AlAsSe3 (Cmc21) by HSE06 => calculated bandgap energy 1.43 eV
orthorhombic LuAlO3 by DD-r2SCANH with spin-orbit coupling => calculated bandgap energy 9.15 eV
Zr2Cl (P-3m1) by r²SCAN => calculated bandgap energy 0.00 eV
hexagonal LuH3 by HSE06 => calculated bandgap energy 0.00 eV
TiPt2Cu (P4/mmm) by r²SCAN => calculated bandgap energy 0.00 eV
HgZn26O27 (F-43m) by HSE06 => calculated bandgap energy 2.12 eV
Cu2ZnSiTe2S2 (C2) by an optimally tuned hybrid with spin-orbit coupling => calculated bandgap energy 1.82 eV
Hf2CuAs (P21/m) by r2SCAN+rVV10 => calculated bandgap energy 0.00 eV
Ag3PbP7 (P21/m) by HSE06 => calculated bandgap energy 1.19 eV
LiSnSe2 (Cm) by HSE06 => calculated bandgap energy 2.10 eV
KBiO2 (C2/c) by HSE06 => calculated bandgap energy 2.62 eV
Pd15TiSe32 (P1) by r²SCAN => calculated bandgap energy 0.00 eV